Computed values

ScAl3O6 (R3), -0.5% biaxial strain in the (0001) plane | DFT (PBEsol) | (0001) out-of-plane strain 0.329 %
MnRuAs (P-62m), -3% biaxial strain in the (0001) plane | DFT (PBE) | (0001) out-of-plane strain 3.270 %
hexagonal MoFeSn (No. 194), (0001) in-plane biaxial strain of -3% | DFT (PBEsol) | (0001) out-of-plane strain 2.356 %
LuGaO3 (P63/mmc), +1% biaxial strain in the (0001) plane | DFT (PBEsol) | (0001) out-of-plane strain -1.167 %